Computed values

Crystal & Symmetry & Method & Imaginary part of the interband dielectric function at 3 eV & Imaginary part of the interband dielectric function at 5 eV \\
\hline
orthorhombic SnGaPt$_{4}$Sc$_{2}$ & Amm2, orthorhombic & r2SCAN & 12 & 11 \\